Calculated properties

- 2H-tungsten diselenide [P6$_{3}$/mmc, #194], selenium vacancy next to chlorine on the selenium site, 2H polytype, at the measured lattice, charge 0, C1 symmetry, local vibrational mode: the only one: HSE06 (remark: may lie within the host's longitudinal optical band) harmonic wavenumber 327 cm-1
- fluorine-doped In$_{2}$O$_{3}$ (Ia-3) containing 4.8×10²⁰ cm⁻³ of substitutional F_O (1.04% of that sublattice), periodic array of neutral dopants, at the undoped r2SCAN lattice: r2SCAN (remark: not checked against measurements) mean linear lattice strain if the cell were freed 0.112 %, linear lattice strain per dopant density 2.35 Å³, calculated change in the band gap from the dopants' lattice strain alone -0.019 eV
- SiO$_{2}$/Si(001) under 1.5% biaxial compressive strain, O atom (bonded to 2 Si at 1.65 to 1.68 Å with an angle of 137°; 2.9 Å from the defect's centre; 0.5 Å into the Si from the interface) at a Si vacancy (charge 0; 2.1 Å into the Si from the interface) in a stack: HSE06 ΔSCF (remark: atoms' shifts narrowly missed their lab check; one small model of the interface; includes this model's interface dipole) core-level O 1s binding-energy shift (relative to the mean line inside the amorphous SiO2 without the defect) -1.69 eV
- wurtzite gallium nitride, iron on the gallium site next to boron on the gallium site, charge -1, spin 2, about C1 symmetry, nucleus: N with 3 Ga at 1.91 Å and 1 Fe at 2.06 Å, 2.06 Å from the atom with the most spin: PBEsol on HSE06 geometries isotropic ¹⁴N hyperfine coupling a 3.53 MHz, axial ¹⁴N hyperfine coupling b (A∥ = a + 2b) 0.75 MHz, quadrupole coupling eQVzz/h of ¹⁴N -1.14 MHz, net spin on the atom (in its Voronoi cell) 0.094 electrons
- amorphous multicomponent oxide with In, Ga and Zn cations in a mole ratio of 3:1:1, O atom (bonded to 1 In, 1 Ga and 1 Zn; 3.96 Å from the defect) at an O vacancy holding one H (charge +1; as H on metal; the missing O was bonded to 3 In; nearest metals In at 2.0 Å, In at 2.1 Å, In at 2.3 Å, Zn at 2.8 Å and Ga at 3.3 Å): r2SCAN (remark: not checked against measurements; a learned potential made the glass; includes a lasting rearrangement of the glass; without the cell's charged background, about 0.2 eV higher per unit of positive charge; with the core hole its sign may differ) initial-state O 1s binding-energy shift (relative to its element's mean in the defect-free film) 0.01 eV, initial-state O 1s binding-energy shift (relative to the same atom without the defect) 0.02 eV
- α-quartz silica, technetium on the silicon site, net spin 2 μB at charge +1 and 1 μB at charge 0: HISS (remark: the spin is unsure; such values missed their lab check) vertical emission energy if radiative (electron capture at charge +1) 3.85 eV, vertical photoionization energy (electron release from charge 0) 6.35 eV, vertical emission energy if radiative (hole capture at charge 0) 2.62 eV, vertical photoionization energy (hole release from charge +1) 5.13 eV
- β-Si3N4(0001) with 6.0 NH2 and 6.0 NH per nm², band of the antisymmetric N-H stretch of weakly hydrogen-bonded NH2 bonded to Si (one mode per cell) at the reacting site before the step N-H* + SiCl4 → N-SiCl3* + HCl, 1.5 nm² cell: r2SCAN+rVV10 (remark: not checked against measurements) infrared intensity (per cell, field normal to the surface) 3.7 km/mol
- Mo3Al [Pm-3n], Si migration by the vacancy mechanism, starting from Si on Mo's site and a vacancy of Mo, whose lowest pair has Si moved to Al's site: PBEsol on r2SCAN geometries (remark: the same calculation in r2SCAN missed its lab check; an upper bound) activation energy of diffusion at a fixed vacancy concentration 1.66 eV